Calculations on a Σ27(115) grain boundary in Cu with S in hole 1, in a 4-fold cell with PET-MAD (a learned potential) yield a segregation energy normalized by the number of defects of -0.282 eV, a grain boundary energy of 0.711 J m⁻² and a GB excess volume of 0.442 angstrom.
Calculations on In substituting for Si in plane 4 (site 1, 4 Si neighbors) at the a-Pt$_{0.50}$Si$_{0.50}$/Si interface, sample 1 with r²SCAN (VASP, relaxed) yield a segregation energy relative to the bulk of -0.00917 eV, a change in electron barrier height (ΔΦ$_{B}$,n) of 0.254 eV and a dopant-induced volume change of 6.93 Å3.
With r²SCAN (CP2K, relaxed), we obtain for the aluminum jump along Si(IV)-O-Si(IV) in amorphous SiO$_{2}$ model B (across bridge 27, Si-O-Si bond angle of 137°) an E$_{form}$ vs. the atom in crystalline Si of 2.31 eV and a site energy difference (final site minus initial site) of 0.225 eV.
With PET-MAD (a learned potential), we obtain for a Σ3(111) grain boundary in Ir with H in hole 2 and H in hole 3, in a 2-fold cell a segregation energy normalized by the number of defects of -0.26 eV, a grain boundary energy of -0.552 J m⁻² and a GB excess volume of 0.493 angstrom.
Calculations on Mo Σ3(110) twist GB with C_i (site 1) + C_i (site 2) with PET-MAD (a learned potential) yield a segregation energy normalized by the number of defects of -1.18 eV and a GB excess volume of 0.427 angstrom.
With PET-MAD (a learned potential), we obtain for the Si⁰ → Si²⁺ → O hop of Li in Si(001)/SiO$_{2}$ interface model B (entry 30, d_Si-Si = 2.37 Å, θ_Si-O-Si = 143°, strain ε = +1.0%, q = +1) a site energy difference (final site minus initial site) of -1.31 eV and an activation energy for migration of 0.0160 eV.
With PET-MAD (a learned potential), we obtain for the S-doped Ru (11$\bar{2}$3) grain boundary (dopant at interstitial position 3, large-volume Ru site vacant) a segregation energy normalized by the number of defects of -2.04 eV, a grain boundary energy of 0.56 J m⁻² and a GB excess volume of 0.620 angstrom.
Calculations on a (11-23) grain boundary in Ru with C in hole 2 with PET-MAD (a learned potential) yield a segregation energy normalized by the number of defects of -1.20 eV and a GB excess volume of 0.404 angstrom.
Calculations on O$_{2}$ on the Ru(0001) surface with 3/4 monolayer of preadsorbed oxygen with the mean of r²SCAN and BEEF-vdW yield an energy barrier for O$_{2}$ dissociation of 0.34 eV, an O$_{2}$ dissociative adsorption energy E$_{ads}$ of -2.93 eV and a Φ before O$_{2}$ adsorption of 6.53 eV.
Calculations on O/Ti(0001) after exposure to 10 L of O$_{2}$ at 450 K with kinetic Monte Carlo on PET-MAD (a learned potential) yield an O adatom coverage of 0.66 ML.
Calculations on the F-doped Rh Σ19(331) grain boundary (large-volume substitutional site) with LDA (CP2K, unrelaxed, minimal basis) yield a specific grain boundary resistance of 0.5206 fΩ m².
Calculations on interfacial sulfur migration via the Si⁰-Si²⁺-O route in Si(001)/SiO$_{2}$ (structural model A, entry 55, d_Si-Si = 2.37 Å, θ_Si-O-Si = 148°) with PET-MAD (a learned potential) yield a site energy difference (final site minus initial site) of 2.60 eV and an activation energy for migration of 3.71 eV.
With HSE06 (VASP), we obtain for oxygen on a monolayer of Ru on Re(0001) at +1.5% strain (remark: may be unconverged) a change in surface work function upon adsorption of 1/4 ML of 0.51 eV.
With PET-MAD (a learned potential), we obtain for chemisorbed oxygen on two monolayers of V on Ru(0001) at -4.9% strain an O adatom adsorption energy (1/4 ML) of -6.24 eV, a ΔE$_{ads}$(O, 1/4 → 1/2 ML) of -5.52 eV, a differential O adsorption energy from 1/2 to 1 ML of -4.45 eV and an O–surface stretching frequency at 1/4 ML of 557 cm-1.
With PET-MAD (a learned potential), we obtain for the Si²⁺–O–Si⁴⁺ diffusion path of Ga across bridge #29 (160° angle at O) at the model B Si(001)–SiO$_{2}$ interface for the q = +1 charge state a site energy difference (final site minus initial site) of 3.79 eV and an activation energy for migration of 3.79 eV.
With r²SCAN, we obtain for the Si$_{0.5}$Ge$_{0.5}$/amorphous Ti$_{0.33}$(Si,Ge)0.67 interface (sample 4) with Se in place of Si at site 2 of layer 3 (neighboring atoms: 1 Ge and 3 Si) a dopant-induced volume change of 12.4 Å3, an energy left over after taking out the dopant atom of 0.0012 eV and an abs(ΔV) remaining after removal of the dopant of 0.12 Å3.
With PET-MAD (a learned potential, unrelaxed), we obtain for indium incorporated interstitially in an amorphous Ti$_{0.50}$(Si,Ge)0.50 film contacting Si$_{0.5}$Ge$_{0.5}$ (site 1 of sample 13, with 2 titanium, 5 germanium and 3 silicon neighbors) a segregation energy relative to the bulk of 1.58 eV.
With r²SCAN (our DFT code), we obtain for the -4.9%-strained Re/Co/Pd(111) surface (one Re layer) with adsorbed oxygen (remark: may be unconverged) a change in surface work function upon adsorption of 1/4 ML of 0.08 eV.
Calculations on B_Ge at the a-Ti$_{0.33}$(Si,Ge)0.67/Si$_{0.5}$Ge$_{0.5}$ interface (layer 2, site 4, neighbors: 1 Ti + 3 Ge + 1 Si, sample 4) with r²SCAN (VASP, relaxed) yield a segregation energy relative to the bulk of -0.674 eV, a change in electron barrier height (ΔΦ$_{B}$,n) of 0.267 eV and a dopant-induced volume change of -11.9 Å3.
With PET-MAD (a learned potential), we obtain for Cu Σ11(113) GB + B_i (site 1) + H_i (site 2) a segregation energy normalized by the number of defects of -0.373 eV, a grain boundary energy of -0.785 J m⁻² and a GB excess volume of 0.692 angstrom.
Calculations on a Σ11(332) grain boundary in Cu with r²SCAN (our DFT code, on a learned potential's structure) yield a specific grain boundary resistance of 0.1801 fΩ m².
Calculations on a substitutional S dopant on the Si site with 3 Ti and 3 Si neighbours (site 1) in an amorphous Ti$_{0.50}$(Si,Ge)0.50 contact layer on Si$_{0.5}$Ge$_{0.5}$ (sample 14) with PET-MAD (a learned potential, unrelaxed) yield a segregation energy relative to the bulk of -1.50 eV.
With r²SCAN (VASP, relaxed), we obtain for wide sample 3 of the contact of amorphous Ti$_{0.50}$Si$_{0.50}$ on silicon with Si replaced by S at plane 2, site 1 (4 Si neighbours) a segregation energy relative to the bulk of -1.61 eV, a change in electron barrier height (ΔΦ$_{B}$,n) of -0.062 eV and a dopant-induced volume change of 4.60 Å3.
With PET-MAD (a learned potential, grain ang: 18, relaxed ang: 13), we obtain for a Σ7 twist (111) grain boundary in Rh with H in hole 1 and S in hole 3 and H for its roomy atom and P for its tight atom a segregation energy normalized by the number of defects of -0.804 eV and a GB excess volume of 0.780 angstrom.